1. (100)-oriented Mn3Ga surface [#139]: r2SCAN surface energy 1.61 J/m²
2. (112)-oriented CaLaAlHfO6 surface [#7]: r2SCAN surface energy 1.45 J/m²
3. Zr4O6(OH)4·H2O [#15]: r2SCAN density 4.44 g/cm³, energy above competing phases 40 meV/atom, cohesive energy 5.79 eV/atom
4. Au2Al3Pb [P-3m1], (0001) surface: PBEsol work function 3.88 eV
5. CsThPa2O3N3 [#12]: r2SCAN+rVV10 energy of formation -2.65 eV per atom
6. LiSc5Hf2(AsO4)8 [#121]: r2SCAN energy of formation -2.37 eV per atom
7. (2-1-11)-oriented Hf10Ge7 surface [#162]: r2SCAN surface energy 1.81 J/m²
8. NaLiBa2B12Se2 [#20]: r2SCAN energy of formation -0.65 eV per atom
9. c-zirconium(IV) nitride: r2SCAN density 7.04 g/cm³, energy above competing phases 61 meV/atom, cohesive energy 6.91 eV/atom [observed: density = 7.15 g/cm³ (cubic (c-Zr3N4))]
10. (111)-oriented Mg2Ni21B6 surface [#225]: r2SCAN adsorption energy of whole H2O in r2SCAN -1.00 eV
11. Be2Sn3Se3S3Cl4 [P2/m]: HSE06 calculated least direct gap 1.74 eV
12. Ag14Te [#129]: r2SCAN+rVV10 bulk modulus 97 GPa
13. Na2BiInTe4 [R-3m]: r2SCAN+rVV10 density 5.90 g/cm³, energy above competing phases 20 meV/atom, cohesive energy 2.85 eV/atom
14. CsRh14Te2 [#123]: r2SCAN+rVV10 shear modulus 74 GPa, Young's modulus 183 GPa
15. ScZnPO [#166]: HSE06 energy of formation -1.84 eV per atom
16. Hf3Mo2Si3 [P63/mcm], (0001) surface: r2SCAN surface energy 2.22 J/m²
17. U3ZrN4 [#65]: r2SCAN density 12.83 g/cm³, energy above competing phases 9 meV/atom, cohesive energy 6.80 eV/atom, states at Fermi level 0.81 per eV per atom
18. Cs5Rb10Cu15SbO4(AsO4)9 [#8]: r2SCAN shear modulus 14 GPa, Young's modulus 34 GPa
19. Ni5O6 [C2/m]: HSE06 energy of formation -1.27 eV per atom
20. antiperovskite La3AlN [Pm-3m], (211) surface: r2SCAN work function 2.51 eV
21. Ba2Pd6Si [#164]: r2SCAN density 8.66 g/cm³, cohesive energy 4.24 eV/atom, states at Fermi level 0.238 per eV per atom
22. AlSbO4 (aluminum antimonate) [#109]: r2SCAN energy of formation -2.31 eV per atom
23. Gd3SbO7 [#63]: r2SCAN energy of formation -3.16 eV per atom
24. PbBiCuO2Se [#129]: HSE06 calculated band gap 0.99 eV
25. MoTeO6 [Pc]: r2SCAN bulk modulus 84 GPa
26. KHf8C2N8 [#6], non-spin-polarized: r2SCAN energy of formation -1.63 eV per atom
27. Li2ZnPtTi2O8 [#19]: r2SCAN bulk modulus 125 GPa
28. Ca2Be2As2S [#166], neutral S vacancy: r2SCAN+rVV10 change of the net moment by a vacancy 0.00 μB
29. Mo6CuZn3N2 [#155]: r2SCAN net moment 0.00 μB per atom
30. cubic germanium telluride: r2SCAN net moment 0.00 μB per atom
31. (010)-oriented NaBiCd4O4(BO3)2 surface [#62]: r2SCAN surface energy 0.84 J/m²
32. NbGeAs [#62], H at an interstitial site: r2SCAN change of the cell's net moment with one H atom added 0.00 μB